Simulation summary

rSCAN predicts that Li$_{4}$GeS$_{2}$O$_{2}$ (Cmcm, orthorhombic) (remark: doubtful) has a hole mass (harmonic mean over directions) of 1.134 m_e.

LDA predicts that a neutral Ta interstitial in TaNbO5 (Pm) (28-atom cell) (remark: doubtful: the moment doesn't fit the electron count, so bands are partly filled on this k-mesh) has a net spin moment of the cell of 0.799 μB and a largest spin moment on one atom of 0.200 μB.

PET-OMAD-S (machine-learned potential) predicts that the Va$_\text{Au}^{×}$ defect in B2 AuMg (Pm$\bar{3}$m, cubic) (supercell size: 32 atoms, chemical potential limit: Au-rich) has a formation energy of 1.08 eV.

PET-OMAD-S+D3(BJ) (machine-learned potential) predicts that In$_{2}$GaP$_{2}$As (Imm2, orthorhombic) has a volume of 23.8 Å³ per atom.

RPBE+D3 predicts that a neutral P vacancy (site 3 of 8) in GaAl7P8 (R3m) (48-atom cell) (remark: doubtful: the moment doesn't fit the electron count, so bands are partly filled on this k-mesh) has a net spin moment of the cell of 0.557 μB and a largest spin moment on one atom of 0.053 μB.

LAK predicts that titanium diantimonide (I4/mcm, tetragonal) (remark: doubtful: the average over energy may be far from the value at the Fermi level itself, and can even change the other way) has a density of states within about 0.4 eV of the Fermi level of 0.366 states/eV per atom.

PET-OMat-S (machine-learned potential) predicts that In$_{2}$SbAs (P$\bar{4}$m2, tetragonal) has a volume of 33.0 Å³ per atom.

When SiO2 (quartz, P3121) is measured, the mean surface energy is 0.78 J/m² (powder). non-SCC DFTB (tight binding) gives the (0001) surface plane of low quartz (silica) (5.5-Å-thick slab) a surface energy of 1.60 J/m².

PET-MAD-S 1.6 (machine-learned potential) gives MoRuN2 (Pnnm) a volume of 9.9 Å³ per atom.

PET-OMAD-S (machine-learned potential) predicts that the (110) surface of TiNbSi4 (F222) (8.3 Å film) has a surface energy of 2.53 J/m².

r²SCAN predicts that the (11-20) surface of CoNi (P-6m2) (4.9 Å film) has a density of states within about 0.2 eV of the Fermi level of 0.990 states/eV per atom, a spin polarisation near the Fermi level of -77.26 % and a largest spin moment on one atom of 2.093 μB.

PBE predicts that RuPt (P4/mmm, tetragonal) has a density of states within about 0.4 eV of the Fermi level of 1.323 states/eV per atom, a Drude plasma energy (mean over directions) of 8.908 eV, a Drude plasma energy (in the basal plane) of 8.665 eV, a Drude plasma energy (along c) of 9.376 eV, a resistivity times mean free path, ρλ (mean over directions) of 3.751 10⁻¹⁶ Ω m² and a resistivity times mean free path, ρλ (in the basal plane) of 3.952 10⁻¹⁶ Ω m².